Calculated properties

## SnGeO4 (space group Cmmm, #65)
r²SCAN results
electron density of states mass: 0.23 m_e
effective density of conduction states at 300 K: 2.7e+18 per cm³
distance to the next conduction band: 4.60 eV
hole mass: 1.5 m_e
hole density of states mass: 1.5 m_e
effective density of valence states at 300 K: 4.4e+19 per cm³

## C15H18O4S (space group P-1, #2)
r2SCAN+rVV10 results
electron density of states mass: 12 m_e
effective density of conduction states at 300 K: 1.1e+21 per cm³
distance to the next conduction band: 0.01 eV
hole mass: 19 m_e
hole density of states mass: 11 m_e
effective density of valence states at 300 K: 9.8e+20 per cm³

## MnZrSe3 (space group P21/m, #11)
r2SCAN+rVV10 results
electron density of states mass: 1.3 m_e
effective density of conduction states at 300 K: 3.6e+19 per cm³
distance to the next conduction band of its spin: 0.33 eV
hole mass: 0.71 m_e
hole density of states mass: 1.6 m_e
effective density of valence states at 300 K: 5e+19 per cm³

## SnCl4·2H2O (space group Pbcn, #60)
r2SCAN+rVV10 results
electron density of states mass: 0.68 m_e
effective density of conduction states at 300 K: 1.4e+19 per cm³
distance to the next conduction band: 0.22 eV
hole mass: 2.4 m_e
hole density of states mass: 4.5 m_e
effective density of valence states at 300 K: 2.4e+20 per cm³